Simulation summary

Calculations on CH$_3$CH$_2$CH$_2$ adsorbed on Al/Cu-terminated θ-CuAl$_2$(101) with rev-vdW-DF2 yield a shortest adsorbate-to-substrate C–Al bond distance of 2.01 Å and an intra-adsorbate C–C bond length of 1.53 Å. Calculations on CH$_2$NH$_2$ adsorbed on Al/Cu-terminated η2-CuAl(001) (axes b < c < a) with rev-vdW-DF2 yield a shortest adsorbate-to-substrate C–Al bond distance of 2.05 Å, a shortest adsorbate-to-substrate N–Al bond distance of 2.05 Å, a C-H bond length of the adsorbed species of 1.10 Å, a C-N bond length of the adsorbed species of 1.51 Å and a N-H bond length of the adsorbed species of 1.03 Å.